First-principles data

Crystal & Space group & Case & Method & Remark & Surface energy γ [J/m²] & measured \\
\hline
NaTi2O4 & Pnma & (101) surface & r2SCAN meta-GGA & - & 1.12 & - \\
NaCl-type indium(III) phosphide(311) slab & - & - & r2SCAN meta-GGA & perhaps lowered by a distortion & 0.51 & InP (F-43m): surface energy = 0.86 J/m² ((110) face, fracture surface energy) \\
orthorhombic GdCrB4(110) slab & #55 & - & r2SCAN+rVV10 & - & 3.13 & - \\
tetragonal Ag2ZnGeTe4(123) slab & #82 & - & r2SCAN meta-GGA & may be polar & 0.37 & - \\